Calculated properties

Crystal; Case; Method; Remark; Result
second transition state for H3PO4-assisted hydrolysis of the Si–O bond in the SiGe cluster model SiH(GeH3)2-OH in aqueous solution; "3 further explicit waters, etchant at 1 mol/L, associative path; at this point: Si-O breaks and H transfer"; ωB97M-V/SMD//B3LYP-D4; -; "Wiberg bond index (WBI) for the Si-O bond to the departing group 0.23; charge of the central Si in Knizia's intrinsic atomic orbital scheme 0.67 e; IAO-derived partial atomic charge on the O being displaced -0.74 e"
surface reaction SiH3SiH2_ads → SiH3_ads + SiH2_ads at the Si/Ti-terminated (0001) surface of Ti5Si3; -; harmonic transition-state theory on optB88-vdW//rev-vdW-DF2; "the same calculation in rev-vdW-DF2 missed its lab check on barriers; the program warned about an electronic state; an earlier saddle may be higher"; "log10 k_fwd (s⁻¹) at 200 °C 7.0; log10 k_fwd (s⁻¹) at 300 °C 8.0; log10 k_fwd (s⁻¹) at 400 °C 8.8; log10 of the site-normalized backward rate constant in s⁻¹ at unit coverages, 300 °C 0.3"
amorphous SiO2 with 4.1 OH per nm²; band of the antisymmetric Si-Cl stretch of Cl bonded to Si (one mode per cell) at the reacting site after the step O-H* + Si(nPr)Cl3 → O-Si(nPr)Cl2* + HCl, 1.5 nm² cell; DFT (PBEsol); "one small patch, and a learned potential made the glass; the product may have lower forms"; mean bond length ⟨r⟩ of the stretching bonds 2.062 Å
amorphous Ga2O3 (a-Ga2O3); "O atom (neighbours Ga at 1.78 Å (which has 4 O), Ga at 1.86 Å (4 O), Ga at 2.10 Å (5 O); 2.37 Å from the defect) at an O vacancy holding one H (charge +1; as H on metal; the missing O was bonded to 3 Ga; nearest metals Ga at 1.9 Å, Ga at 2.2 Å, Ga at 2.2 Å, Ga at 3.2 Å and Ga at 3.4 Å)"; HSE06 ΔSCF on r²SCAN geometries; "not checked against measurements; a learned potential made the glass; without the cell's charged background, about 0.2 eV higher per unit of positive charge"; XPS chemical shift ΔEb of the O 1s level relative to its mean in the defect-free film 0.26 eV
amorphous In-Ga oxide (In:Ga = 1:5); "Ga atom (bonded to 5 O; 2.43 Å from the defect) at interstitial H (charge -1; as a hydroxyl; nearest metals Ga at 2.4 Å, In at 2.6 Å, Ga at 2.6 Å, Ga at 2.9 Å and In at 3.2 Å)"; DFT (r2SCAN); "not checked against measurements; a learned potential made the glass; metals trap two of the electrons, and in HSE06 such forms are almost never as stable as charge +1; includes a lasting rearrangement of the glass; without the cell's charged background, about 0.2 eV higher per unit of positive charge; with the core hole its sign may differ"; "Ga 1s binding energy shift in the initial-state approximation, relative to the Ga mean in the pristine film 0.46 eV; initial-state gallium 1s core-electron binding energy minus that of the same atom without the defect 0.25 eV"
oxygen vacancy in amorphous mixed In–Hf oxide, metal ratio In:Hf = 5:1; mean over sites; DD-PBE0; "a learned potential made the glass; not checked against measurements; leaves out sites that trap nothing, so probably too deep for the whole film; some of its traps are shallow in r2SCAN, and may ionise in a larger cell"; "(0/2+) charge transition level below the CBM -0.14 eV; E_CBM − ε(+2/0), with any energy-lowering hop made in each charge state -0.30 eV; ε(+2/0) below the CBM, with both charge states at the same site 0.25 eV"
m-hafnium oxide; magnesium dopant on a hafnium site next to a magnesium dopant on a hafnium site, in its lowest form at each charge; DD-r²SCAN; not checked against measurements; "relaxation volume in charge state -2 with the Fermi level at the valence band maximum 1.9 Å³; relaxation volume in charge state -2 with the Fermi level at the conduction band minimum -0.6 Å³; sensitivity of the defect formation energy to biaxial tensile strain in the (001) plane, charge state -2, electron chemical potential at the VBM -21 meV/%; strain sensitivity of the charged-state formation energy at the VBM, q = -2, uniaxial tensile stress along [100], signed per unit tensile strain -113 meV/%"
clean (111) surface of bixbyite Y2O3; reaction Y* + 3 Hacnac(g) → Y vacancy holding 3 H + Y(acnac)3(g) (acnac = 4-iminopent-2-en-2-olate) at a top Y atom (originally bonded to 5 O), 1.94 nm² cell; r²SCAN+rVV10; this method missed its lab check on which materials etch; ΔE_rxn per atom removed (overall reaction) -0.62 eV